Computed values

1. Sc2CoAs (space group Amm2), -1.2% biaxial strain in the (010) plane: mBEEF DOS near E_F (about ±0.2 eV) 0.721 states/eV per atom, mean Fermi speed 2.292 10⁵ m/s
2. LuSeCl (space group Pmmn, orthorhombic): rev-vdW-DF2 lowest Γ-point phonon frequency excluding acoustic modes (imaginary reported as negative) 54.32 1/cm